a bilayer of α-In2Se3-type In2Te3 (fourfold side down) midway between AbBcA BaAcB and AbBcA CbBaC stacking (sites lettered from the bottom, anions in capitals) was studied in optB86b-vdW (remark: not checked against measurements; rough, as the gap is nearly or fully closed; a layer's own planes slip at some shifts, so it may keep its form only by symmetry; sensitive to the choice of valence shells), where its energy relative to AbBcA BaAcB stacking equals 26.86 meV per unit cell and its interlayer spacing d (between the facing atomic planes) equals 3.292 Å.